Computed values

r²SCAN+rVV10 with HSE06 band edges gives the Va_Sm defect in CsSmSiS4 (P212121, #19) (remark: further charges may be stable; 4f levels left out) an E(2+/1+) - E_VBM of 0.25 eV, an E_CBM - E(2+/1+) of 3.57 eV, an E(1+/1−) - E_VBM of 1.05 eV, an E_CBM - E(1+/1−) of 2.77 eV, an E(1−/3−) - E_VBM of 2.17 eV and an E_CBM - E(1−/3−) of 1.65 eV.

r2SCAN meta-GGA predicts that the (112) face of LaPd6Bi (P4/mmm, #123) (outermost layer LaPd6Bi, subsurface LaPd6Bi) has a surface relaxation Δz of the outer Pd atoms (relative to the slab center, outward positive) of -0.12 Å, a surface relaxation Δz of the outer Bi atoms (relative to the slab center, outward positive) of 0.05 Å and a surface relaxation Δz of the outer La atoms (relative to the slab center, outward positive) of 0.26 Å.